DFT results

We ran GGA-PBEsol on the (101) surface of HfZr2Zn3 intermetallic (P4/mmm) (12.4 Å film) and found that its γ_surf is 2.07 J/m^2.
We ran r²SCAN on the (10-10) surface of yttrium palladium aluminum silicide Y3PdAl3Si2 (P-62m) (11.8 Å film) and found that its vacuum work function is 2.88 eV.
We ran GGA-PBEsol on a (110) film of Rb3Bi (about 10 Å thick, with Na for the outermost Rb) (remark: doubtful) and found that its vacuum work function is 3.07 eV.
When K2Cd2STeSe (Cm) is calculated with OFR2, the CBM effective mass is 0.22 m₀.